Simulation summary

## Fe$_{6}$GeB$_{2}$(112) surface (space group #12)
r2SCAN results
surface energy: 2.16 J m-2

## ZrMn2 (space group P63/mmc), (10-12) surface
r2SCAN results
surface energy: 2.10 J m-2

## Sc$_{2}$Ir(331) surface (space group #227)
r2SCAN results
surface energy: 1.56 J m-2

## Ag6CdF12 (space group R-3), (01-12) surface
r2SCAN results
surface energy: 0.34 J m-2

## Ga2SnGeSe6 (space group Fdd2), (011) surface
r²SCAN+rVV10 results
surface energy: 0.31 J m-2

## Bi2O2(SO4) (space group C2/c), (20-1) surface
r2SCAN results
surface energy: 0.48 J m-2

## K3NaFe2O8 (space group P-3m1), (0001) surface
r2SCAN results
surface energy: 0.36 J m-2

## HfGeO4 (space group I41/a), (001) surface
r²SCAN+rVV10 results
surface energy: 1.44 J m-2

## Mn2Co3Al (space group Cmmm), (110) surface
r2SCAN results
surface energy: 2.49 J m-2

## CaMgS$_{2}$(10$\bar{1}$4) surface (space group #166)
r2SCAN results
surface energy: 0.48 J m-2

## Ti$_{5}$Ga$_{2}$C$_{3}$(0001) surface (space group #166)
r2SCAN results
surface energy: 2.22 J m-2

## Nb3P (space group I-4), (310) surface
r2SCAN results
surface energy: 2.29 J m-2

## Y$_{3}$Cu$_{2}$(010) surface (space group #65)
r2SCAN results
surface energy: 0.98 J m-2

## TlCu$_{2}$Se$_{2}$S(110) surface (space group #36)
r2SCAN results
surface energy: 0.38 J m-2

## tetraarsenic trisulfide (As$_{4}$S$_{3}$) (space group #62), (211) facet
r²SCAN+rVV10 results
surface energy: 0.17 J m-2

## SrNi$_{4}$O$_{8}$(01$\bar{1}$2) surface (space group #166)
r2SCAN results
surface energy: 0.85 J m-2

## CaO (space group Pm-3m), (221) surface
r2SCAN results
surface energy: 0.31 J m-2
observed: CaO (Fm-3m): mean surface energy 1.31 J/m² (296 K, total surface energy, heat of solution)

## K$_{2}$NaAlO$_{3}$(001) surface (space group #12)
r2SCAN results
surface energy: 0.58 J m-2

## BaGdCuO$_{2}$(BO$_{3}$) (space group #100), (113) facet
r2SCAN results
remark: may be polar
surface energy: 1.11 J m-2

## La$_{12}$Ni$_{6}$Pb(111) surface (space group #204), NSP calculation
r2SCAN results
surface energy: 0.82 J m-2

## Mg$_{14}$AlSn(20$\bar{2}$1) surface (space group #187)
r2SCAN results
surface energy: 0.70 J m-2

## Sc$_{2}$Ni$_{3}$Ga$_{5}$(041) surface (space group #36), NSP calculation
r2SCAN results
surface energy: 1.42 J m-2

## Y$_{3}$N$_{2}$(0001) surface (space group #166)
r2SCAN results
surface energy: 1.03 J m-2

## perfluoromethane (CF$_{4}$) (space group #15), (20$\bar{3}$) facet
r²SCAN+rVV10 results
surface energy: 0.10 J m-2

## SnI2Br2 (space group C2/c), (11-1) surface
r²SCAN+rVV10 results
surface energy: 0.10 J m-2

## sodium orthothiostannate (Na$_{4}$SnS$_{4}$) (space group #114), (110) facet
r2SCAN results
surface energy: 0.27 J m-2

## Al$_{5}$As$_{3}$Se$_{3}$(100) surface (space group #25)
r²SCAN+rVV10 results
surface energy: 0.81 J m-2

## As16S17 (space group P1), (102) surface
r²SCAN+rVV10 results
surface energy: 0.18 J m-2

## AgAlGeSe$_{4}$(101) surface (space group #82)
r2SCAN results
surface energy: 0.45 J m-2

## Ti$_{5}$CuSb$_{2}$(100) surface (space group #140)
r2SCAN results
surface energy: 1.38 J m-2

## Cd2Si2AsP3 (space group C2), (101) surface
r2SCAN results
surface energy: 0.78 J m-2

## Co$_{2}$MnSi(010) surface (space group #44)
r2SCAN results
surface energy: 1.94 J m-2